Simulation summary

vdW-DF-cx gives PdNb2Se6 (C2/m, No. 12) (+1.5% isotropic strain within the (100) plane) a density of states within about 0.2 eV of the Fermi level of 0.565 states/eV per atom. PBEsol gives ScPt6Ag (P4/mmm, No. 123) (under biaxial strain of +1.6% in the (001) plane, other dimensions fixed) a density of states within about 0.2 eV of the Fermi level of 0.975 states/eV per atom, an energy relative to the unstrained cell of 11.84 meV/atom and a mean in-plane stress, positive in tension of 7.327 GPa.